With r2SCAN, we obtain for Rh5Zn (space group C2/m) an elastic stiffness constant C$_{46}$ of -30.2 GPa. With r2SCAN+rVV10, we obtain for CdCl$_{6}$Zr (space group P$\bar{3}$1m) an electron effective mass for density of states calculations of 9.4 mₑ, a conduction-band effective DOS at 300 K of 7.2e+20 cm^-3, an E$_{CB2}$ − E$_{CB1}$ of 0.14 eV, an effective hole mass of 3.0 mₑ, a density-of-states mass m$_{d}$* for holes of 4.8 mₑ and an effective valence band density of states (300 K) of 2.6e+20 cm^-3. With r2SCAN+rVV10, we obtain for C$_{18}$H$_{20}$N$_{2}$Se$_{2}$ (space group P$\bar{1}$) an electron effective mass for density of states calculations of 3.9 mₑ, a conduction-band effective DOS at 300 K of 1.9e+20 cm^-3, an E$_{CB2}$ − E$_{CB1}$ of 0.09 eV, an effective hole mass of 1.5 mₑ, a density-of-states mass m$_{d}$* for holes of 2.0 mₑ and an effective valence band density of states (300 K) of 6.9e+19 cm^-3. Calculations on C$_{10}$H$_{9}$ClN$_{4}$OS (space group P$\bar{1}$) with r2SCAN+rVV10 yield a calculated smallest valence-to-conduction band separation at the same k-point of 2.93 eV. Calculations on CsHgNaTe$_{2}$ (space group I$\bar{4}$m2) with r2SCAN+rVV10 yield a V/N of 35.3 A^3/atom. With r2SCAN+rVV10, we obtain for La$_{4}$S$_{3}$Te (space group P6$_{3}$/mmc) an absorption cross section per unit volume of a small sphere in water from 400 to 700 nm of 32 μm²/μm³ and an absorption cross section per unit volume of a small sphere in water from 700 to 1350 nm of 12 μm²/μm³. Calculations on BaCuS$_{3}$Y (space group Cmcm) with r2SCAN yield an energy separation between the two highest valence bands of 0.04 eV. Calculations on Fe2Pt6B (space group Fm-3m) with r2SCAN yield an E$_{form}$ of -0.26 eV atom⁻¹.